Calculations on the CH$_3$ adsorbate on the Al/Ir-terminated IrAl(110) slab with a pre-existing Ir adlayer of 15.6 atoms nm⁻² (cell cross-section 1.02 nm^2) with r2SCAN+rVV10//rev-vdW-DF2 (remark: the same calculation in rev-vdW-DF2 missed its lab check on clean surfaces; an adsorbed state may be short-lived) yield an adsorption energy (negative if bound) of -2.31 eV and a change in adsorption energy from the clean surface (positive if weaker) of -0.38 eV. Calculations on Ni(CO)$_4$ on CO-covered, Si-terminated NiSi$_2$(111) (CO coverage 5.2 nm⁻²) (cell cross-section 1.15 nm^2) with RPBE//rev-vdW-DF2 (remark: the same calculation in rev-vdW-DF2 missed its lab check on clean surfaces) yield an adsorption energy (negative if bound) of 0.30 eV and a change in adsorption energy from the clean surface (positive if weaker) of 0.10 eV. With rev-vdW-DF2, we obtain for RhF$_4$ adsorbed on Si-terminated RhSi(011) (MnP type, axes b < a < c) carrying 7.6 preadsorbed F per nm² (cell cross-section 1.58 nm^2) (remark: this method missed its lab check on clean surfaces; the surface itself rearranges; an adsorbed state may be short-lived; the search may have missed a lower arrangement of the layer) an adsorption energy (negative if bound) of -4.62 eV and a change in adsorption energy from the clean surface (positive if weaker) of 1.25 eV. Calculations on Co(tmeda)Cl2 adsorbed on Si-terminated CoSi2(111) precovered with 2.7 N(CH3)2 per nm² (1.49 nm² cell, tmeda: tetramethylethylenediamine) with r2SCAN+rVV10//rev-vdW-DF2 (remark: the same calculation in rev-vdW-DF2 missed its lab check on clean surfaces; a bond is so stretched that an adsorbate may be little more than its pieces; includes a transfer of charge that depends on the cell, and is probably overstated) yield an adsorption energy (negative if bound) of -1.62 eV. With rev-vdW-DF2//r2SCAN+rVV10, we obtain for B2H6 adsorbed on bare Cu2O(111) (coverage 0.81 per nm², intact) (remark: not checked against measurements; at best metastable, as a reacted form is lower in r2SCAN+rVV10) an adsorption energy (negative if bound) of -0.66 eV. Calculations on O3 adsorbed on Ir(111) precovered with 1.9 (Cp) per nm² (1.61 nm² cell) with optB88-vdW//rev-vdW-DF2 (remark: the same calculation in rev-vdW-DF2 missed its lab check on clean surfaces; includes a transfer of charge that depends on the cell, and is probably overstated; an adsorbed state may be short-lived; only a state on top of the layer, and a chemisorbed one may have been missed; it may split as it lands; the layer has a lower arrangement that the search missed) yield an adsorption energy (negative if bound) of -1.04 eV. Calculations on Ru(C6H6)(chd) adsorbed on Ru(10-15) precovered with 5.9 NH per nm² (1.69 nm² cell, chd: 1,3-cyclohexadiene) with r2SCAN+rVV10//rev-vdW-DF2 (remark: the same calculation in rev-vdW-DF2 missed its lab check on clean surfaces; the layer rearranges into a higher form than its reference, and a lower one may exist; the search may have missed a lower arrangement of the layer) yield an adsorption energy (negative if bound) of -2.44 eV. Calculations on the Cl adatom on C-precovered, Al-terminated Al$_3$Ti(110) (8.6 C/nm²) (cell cross-section 1.4 nm^2) with r2SCAN+rVV10//rev-vdW-DF2 (remark: the same calculation in rev-vdW-DF2 missed its lab check on clean surfaces; the surface itself rearranges; the layer rearranges into a lower form than its reference; may include a further rebuilding of the surface) yield an adsorption energy (negative if bound) of -4.78 eV and a change in adsorption energy from the clean surface (positive if weaker) of -1.04 eV. Calculations on CH2CNH adsorbed on Al/Cu-terminated η2-CuAl(001) (axes b < c < a) with RPBE//rev-vdW-DF2 (remark: the same calculation in rev-vdW-DF2 missed its lab check) yield an adsorption energy (negative if bound) of -2.01 eV and a formation energy (against CH4(g), NH3(g) and H2(g)) of 2.41 eV. Calculations on AlH$_3$/Al-terminated Al$_3$Ta(110) with an Ta precoverage of 17.9 nm⁻² (cell cross-section 1.4 nm^2) with optB88-vdW//rev-vdW-DF2 (remark: the same calculation in rev-vdW-DF2 missed its lab check on clean surfaces; an adsorbed state may be short-lived) yield an adsorption energy (negative if bound) of -3.74 eV and a change in adsorption energy from the clean surface (positive if weaker) of -1.66 eV. Calculations on SiH(NMe2)3 adsorbed on a free monolayer of WS2 (molecular adsorption, coverage 0.72 nm⁻²) with r2SCAN+rVV10 (remark: not checked against measurements) yield an adsorption energy (negative if bound) of -0.59 eV. With r2SCAN+rVV10//rev-vdW-DF2, we obtain for Ni(acac)2 adsorbed on Ni/Si-terminated NiSi(111) precovered with 2.6 N(CH3)2 per nm² (1.54 nm² cell, acac: acetylacetonate) (remark: the same calculation in rev-vdW-DF2 missed its lab check on clean surfaces; the layer rearranges into a higher form than its reference, and a lower one may exist; an adsorbed state may be short-lived) an adsorption energy (negative if bound) of -1.30 eV and a change in adsorption energy from the clean surface (positive if weaker) of 1.56 eV. With RPBE//rev-vdW-DF2, we obtain for Al(C2H5)2(dmap) adsorbed on Al-terminated NiAl(100) (dmap: 1-dimethylamino-2-propoxide) (remark: the same calculation in rev-vdW-DF2 missed its lab check) an adsorption energy (negative if bound) of -0.42 eV and a formation energy (against Al(s), CH4(g), H2O(g), NH3(g) and H2(g)) of 7.36 eV. With r2SCAN+rVV10//rev-vdW-DF2, we obtain for ZrCl$_4$ adsorbate on D0₂₃-type ZrAl$_3$(110), Al termination (remark: the same calculation in rev-vdW-DF2 missed its lab check) an adsorption energy (negative if bound) of -2.60 eV and a formation energy (against Zr(s), HCl(g) and H2(g)) of -8.43 eV. Calculations on bare Ge(111)-(2×2) with adatoms and rest atoms, with adsorbed BCl$_3$ (molecular adsorption, coverage 0.60 nm⁻²) with ωB97M-V//r2SCAN+rVV10 (remark: the same calculation in r2SCAN+rVV10 missed its lab check; at best metastable, as a reacted form is lower in r2SCAN+rVV10) yield an adsorption energy (negative if bound) of -1.17 eV. Calculations on W(NtBu)2(NMe2)2 adsorbed on amorphous Al2O3 with 7.2 F per nm² (molecular adsorption, coverage 0.45 nm⁻²) with rev-vdW-DF2//r2SCAN+rVV10 (remark: not checked against measurements; one small patch, and a learned potential made the glass; the surface is metastable, as it has a lower form) yield an adsorption energy (negative if bound) of -1.95 eV. With RPBE-D3//r2SCAN+rVV10, we obtain for SiH$_2$Cl$_2$ on the fluorinated rutile GeO$_2$(110) surface carrying 5.6 terminal and 5.6 bridging F atoms per nm² (molecular adsorption, coverage 0.93 nm⁻²) (remark: not checked against measurements; depends on the slab's thickness; at best metastable, as a reacted form is lower in r2SCAN+rVV10) an adsorption energy (negative if bound) of -0.30 eV. Calculations on SiHCl3 adsorbed on Si-terminated Mo3Si(110) precovered with 8.9 C per nm² (1.35 nm² cell) with optB88-vdW//rev-vdW-DF2 (remark: the same calculation in rev-vdW-DF2 missed its lab check on clean surfaces; the surface itself rearranges; may include a further rebuilding of the surface) yield an adsorption energy (negative if bound) of -0.59 eV. Calculations on Pt(CH$_2$CHCH$_2$)$_2$ on the Si-terminated PtSi(011) surface (axes b < a < c) with a precoverage of 2.5 H per nm² (cell cross-section 1.58 nm^2) with rev-vdW-DF2 (remark: this method missed its lab check on clean surfaces) yield an adsorption energy (negative if bound) of -3.77 eV and a change in adsorption energy from the clean surface (positive if weaker) of 0.11 eV. With rev-vdW-DF2, we obtain for CH3 adsorbed on Al-terminated RuAl(100) precovered with 1.9 dmbd per nm² (1.61 nm² cell, dmbd: 2,3-dimethylbutadiene) (remark: this method missed its lab check on clean surfaces) an adsorption energy (negative if bound) of -2.34 eV. With r2SCAN+rVV10, we obtain for CO on the bare, symmetric-dimer (2×1)-reconstructed diamond(100) surface (molecular adsorption, coverage 0.99 nm⁻²) (remark: this method missed its lab check; a lower magnetic state wasn't used) an adsorption energy (negative if bound) of -1.49 eV. With RPBE-D3//r2SCAN+rVV10, we obtain for SiMe3Cl adsorbed on fluorinated hexagonal La2O3(0001), with 15.0 F per nm² (molecular adsorption, coverage 0.83 nm⁻²) (remark: not checked against measurements; one of several forms of this termination; the surface is metastable, as it has a lower form) an adsorption energy (negative if bound) of -0.60 eV. Calculations on AsH3 adsorbed on bare β-Si3N4(0001) (coverage 0.67 per nm², intact) with r2SCAN+rVV10 (remark: not checked against measurements; the surface is metastable, as it has a lower form; at best metastable, as a reacted form is lower in r2SCAN+rVV10) yield an adsorption energy (negative if bound) of -1.56 eV. With r2SCAN+rVV10, we obtain for SiHMe3 adsorbed on GaN(0001), with OH on three in four of the top Ga atoms and H2O on the rest (coverage 0.95 per nm², intact) (remark: not checked against measurements; the slab has an unscreened polarization field; the surface is metastable, as it has a lower form) an adsorption energy (negative if bound) of -0.36 eV. With optB88-vdW//rev-vdW-DF2, we obtain for the AlF$_3$ adsorbate on Pt(111) (remark: the same calculation in rev-vdW-DF2 missed its lab check) an adsorption energy (negative if bound) of -1.07 eV and a formation energy (against Al(s), HF(g) and H2(g)) of -5.14 eV. Calculations on CO on Si-H-terminated α-cristobalite SiO$_2$(101) (4.9 Si-H per nm²) (molecular adsorption, coverage 0.61 nm⁻²) with ωB97M-V//r2SCAN+rVV10 (remark: not checked against measurements) yield an adsorption energy (negative if bound) of -0.15 eV. Calculations on N2O adsorbed on Si0.5Ge0.5(100)-(2×1), with one Cl on each dimer atom (coverage 0.82 per nm², intact) with ωB97M-V//r2SCAN+rVV10 (remark: not checked against measurements; one random arrangement of the alloy; at best metastable, as a reacted form is lower in r2SCAN+rVV10) yield an adsorption energy (negative if bound) of -0.33 eV. With HSE06-D3//r2SCAN+rVV10, we obtain for SiF4 adsorbed on amorphous HfO2 with 6.7 F per nm² (coverage 0.84 per nm², intact) (remark: not checked against measurements; one small patch, and a learned potential made the glass; the surface is metastable, as it has a lower form; a bond of the surface opens) an adsorption energy (negative if bound) of -0.90 eV. With r2SCAN+rVV10//rev-vdW-DF2, we obtain for MoF6 adsorbed on Mo(321) precovered with 10.8 F per nm² (1.11 nm² cell) (remark: the same calculation in rev-vdW-DF2 missed its lab check on clean surfaces; it may split as it lands) an adsorption energy (negative if bound) of -1.50 eV. With ωB97M-V//r2SCAN+rVV10, we obtain for aniline adsorbed on AlN(0001), with three F for every four top Al atoms (molecular adsorption, coverage 1.00 nm⁻²) (remark: not checked against measurements; the slab has an unscreened polarization field; a bond of the surface opens) an adsorption energy (negative if bound) of -3.51 eV. Calculations on hexafluoroacetylacetone (enol) adsorbed on Si(100)-(2×1), with one NH2 and one H on each dimer, and every NH2 on the same side of the row (coverage 0.85 per nm², intact) with rev-vdW-DF2//r2SCAN+rVV10 (remark: not checked against measurements; at best metastable, as a reacted form is lower in r2SCAN+rVV10) yield an adsorption energy (negative if bound) of -0.56 eV. With optB88-vdW//rev-vdW-DF2, we obtain for CH$_3$ on the Si-terminated tetragonal WSi$_2$(112) surface at an initial W coverage of 18.5 atoms/nm² (cell cross-section 1.24 nm^2) (remark: the same calculation in rev-vdW-DF2 missed its lab check on clean surfaces; the layer is metastable) an adsorption energy (negative if bound) of -3.08 eV and a change in adsorption energy from the clean surface (positive if weaker) of -0.21 eV.